Computed values

Crystal & System & Functional & Remark & Disproportionation energy U_eff for 2 D^q → D^(q+1) + D^(q−1), q = 0 [eV] \\
\hline
N_C defect near the polar-face SiO₂/4H-SiC interface & in 4H-SiC, 3.9 Å from Si-face SiO₂/4H-SiC(0001) interface 1, site coordinated by 4 Si & TASK & one site in one model; a charge may be bound only by the small cell; the same calculation in HSE06 missed its lab check & -0.54 \\